Q: What does r2SCAN+D3(BJ)-ATM give for a Bi substitutional on Ge in YAlGeO₅ in Pbam (1 in 4)?
A: The largest on-site spin moment is 0.188 μB.

Task: estimate the DFT-r2SCAN result for ZrPd2Si2 in Cmc21.
Answer: N(E) within ~0.2 eV of E_F 0.367 states/eV per atom

Measurements on bulk Al2O3 (α (sapphire), R-3c) find a band gap of 8.8 eV.
Q: What does DFT-PBEsol give for an Al₂O₃(0 0 1) slab in P2₁/c (5.0 Å film)?
A: The calculated min. direct gap is 3.809 eV.

Task: estimate the MS1 result for a SrRuIrGa₂(1 0 0) slab in I-4m2 (8.5 Å film) (remark: doubtful: it includes the strain energy of another functional's geometry).
Answer: γ_surf 1.51 J m⁻²